Simulation summary

We ran r2SCAN meta-GGA on the (0001) surface of NiAs-type FeSb (P63/mmc) (ending in half a plane of Fe over Sb) and found that its isotropic part of the surface stress tensor (positive for tension) is 0.8 N/m.
When a (010) slab of VOF3 (#14) (O-terminated, with F and F beneath) is calculated with r²SCAN+rVV10, the isotropic part of the surface stress tensor (positive for tension) is 0.1 N/m.
When the (172) surface of Sn2IF3 (Cmcm) (ending in Sn2IF3 over Sn2IF3) is calculated with r2SCAN meta-GGA, the isotropic part of the surface stress tensor (positive for tension) is 0.0 N/m.
When a (110) slab of Mn2VGa (#225) (Mn2VGa-terminated, with Mn2VGa beneath) is calculated with r2SCAN meta-GGA, the isotropic part of the surface stress tensor (positive for tension) is 0.6 N/m.
We ran r2SCAN meta-GGA on a (001) slab of PbIn2S4 (#62) (S-terminated, with PbS beneath) and found that its isotropic part of the surface stress tensor (positive for tension) is 1.0 N/m.
We ran r2SCAN meta-GGA on a (100) slab of CuNbO3 (#14) (O-terminated, with CuNbO beneath) and found that its isotropic part of the surface stress tensor (positive for tension) is -0.2 N/m.
We ran r2SCAN meta-GGA on a (110) slab of Mn2TaAl (#225) (Mn2TaAl-terminated, with Mn2TaAl beneath) and found that its isotropic part of the surface stress tensor (positive for tension) is 0.8 N/m.
We ran r2SCAN meta-GGA on a (001) slab of Nb2O3 (#15) (Nb-terminated, with 3 O beneath) and found that its isotropic part of the surface stress tensor (positive for tension) is 0.8 N/m.
We ran r2SCAN meta-GGA on the (011) surface of La3Mn4Sn4 (Immm) (ending in La over Mn, Sn, Sn and Mn) and found that its isotropic part of the surface stress tensor (positive for tension) is 0.4 N/m.
When a (10-10) slab of alpha-Ti (Ti-terminated, with Ti beneath) is calculated with r2SCAN meta-GGA, the isotropic part of the surface stress tensor (positive for tension) is 1.6 N/m.
When a (110) slab of Heusler ScCu2Al (ScCu2Al-terminated, with ScCu2Al beneath) is calculated with r2SCAN meta-GGA, the isotropic part of the surface stress tensor (positive for tension) is 1.9 N/m.
When a (0001) slab of Al6Ge5 (#167) (Ge-terminated, with 3 Al beneath) is calculated with r2SCAN meta-GGA, the isotropic part of the surface stress tensor (positive for tension) is -0.3 N/m.